DFT results

compound	space group	functional	result
ScIr3B2	P6/mmm	DFT (PBEsol)	formation energy from the elements -0.62 eV per atom
Sc2AuTl	P4/mmm	SevenNet-l3i5 (machine-learned potential)	mean atomic volume 22.0 Å³ per atom
ZrCuGeP	P4/nmm	PET-OMAD-S (machine-learned potential)	mean atomic volume 15.3 Å³ per atom
SnCdTe2	P63mc	DFT-LDA	mean atomic volume 34.2 Å³ per atom